{"compound": "Rh4MgGe6", "space_group": "I-42m, tetragonal", "method": "PBEsol", "B_0 [GPa]": 146}
{"compound": "BaIr2", "space_group": "P4332", "method": "PBEsol", "B_0 [GPa]": 106}
{"compound": "Ir4Cr", "space_group": "I4/m, tetragonal", "method": "MACE-MPA-0 (machine-learned potential)", "B_0 [GPa]": 362}
{"compound": "Ga5InAl2As7Sb", "space_group": "Pm, monoclinic", "method": "MACE-MPA-0+D3(BJ) (machine-learned potential)", "B_0 [GPa]": 68}
{"compound": "Ga2SrS4", "space_group": "I422, tetragonal", "method": "PBEsol", "B_0 [GPa]": 39}
{"compound": "NiCu5Al4", "space_group": "P3m1", "method": "PBEsol", "B_0 [GPa]": 122}
{"compound": "Al2Ru5Ta2Ti", "space_group": "P4/mmm, tetragonal", "method": "PBEsol", "B_0 [GPa]": 239}
{"compound": "Al3Co2Fe7", "space_group": "Immm, orthorhombic", "method": "PBEsol", "B_0 [GPa]": 196}
{"compound": "Ca2LaRh", "space_group": "Cmcm", "method": "PBEsol", "B_0 [GPa]": 30}
{"compound": "AuBa2P", "space_group": "R3m, rhombohedral", "method": "PBEsol", "B_0 [GPa]": 29}
{"compound": "SrPtGa", "space_group": "P-6m2", "method": "PBEsol", "B_0 [GPa]": 68}
{"compound": "Al6Ga4PdAgLi6", "space_group": "P-62m, hexagonal", "method": "HSE06", "B_0 [GPa]": 65}
{"compound": "Al2BPAs2", "space_group": "P3m1, trigonal", "method": "PBEsol", "B_0 [GPa]": 85}
{"compound": "TiCo5Al4", "space_group": "P4/mmm", "method": "MACE-MPA-0 (machine-learned potential)", "B_0 [GPa]": 179}
{"compound": "Ta3ZrMg5", "space_group": "Imm2, orthorhombic", "method": "PBEsol", "B_0 [GPa]": 75}
{"compound": "GaCo4CaSrB3", "space_group": "C2, monoclinic", "method": "MACE-MPA-0 (machine-learned potential)", "B_0 [GPa]": 112}
{"compound": "Al4Pt3Pd3Ca2", "space_group": "Cmmm, orthorhombic", "method": "HSE06", "B_0 [GPa]": 127}
{"compound": "Pd2AgAuZn", "space_group": "Cmcm", "method": "PBEsol", "B_0 [GPa]": 163}
{"compound": "AlCoRuHf", "space_group": "Imm2, orthorhombic", "method": "PET-OMat-S (machine-learned potential)", "B_0 [GPa]": 185}
{"compound": "YLa4Mg5", "space_group": "P4/mmm, tetragonal", "method": "PET-OMat-S (machine-learned potential)", "B_0 [GPa]": 34}
{"compound": "Ga6P5Sb", "space_group": "Cm, monoclinic", "method": "MACE-MPA-0+D3(BJ) (machine-learned potential)", "B_0 [GPa]": 80}
{"compound": "La4N2SSe2", "space_group": "C2/m, monoclinic", "method": "PBEsol", "B_0 [GPa]": 61}
{"compound": "Ni5Cr", "space_group": "P-62m, hexagonal", "method": "PBEsol", "B_0 [GPa]": 245}
{"compound": "Sn4Ir", "space_group": "P4/nbm, tetragonal", "method": "PET-OMAD-S (machine-learned potential)", "B_0 [GPa]": 79}
{"compound": "Ir2PtCo3", "space_group": "P4/mmm", "method": "PBEsol", "B_0 [GPa]": 284}
{"compound": "Pd3Au4", "space_group": "Immm, orthorhombic", "method": "PET-MAD-S 1.6 (machine-learned potential)", "B_0 [GPa]": 134}
{"compound": "In3Cd2ZnP3Se3", "space_group": "Cm, monoclinic", "method": "r2SCAN", "B_0 [GPa]": 62}
{"compound": "MgBeSe2", "space_group": "Cm", "method": "PET-MAD-S 1.6+D3(BJ) (machine-learned potential)", "B_0 [GPa]": 61}
{"compound": "Ti3TaIn2C2", "space_group": "P3m1", "method": "MACE-MPA-0 (machine-learned potential)", "B_0 [GPa]": 146}
{"compound": "Al3Pt2SrBa", "space_group": "Cm, monoclinic", "method": "HSE06", "B_0 [GPa]": 68}
{"compound": "Ni5Ga2Si", "space_group": "I4/mmm", "method": "PBEsol", "B_0 [GPa]": 202}
{"compound": "Bi4Au2Ba", "space_group": "P42/mnm, tetragonal", "method": "PBEsol", "B_0 [GPa]": 61}